acetic acid adsorbed on fluorinated MgO(111), with 13.1 bridging F per nm², coverage 1.09 per nm², intact by HSE06-D3//r²SCAN+rVV10 (remark: not checked against measurements) → binding energy to the surface (negative if bound) -0.35 eV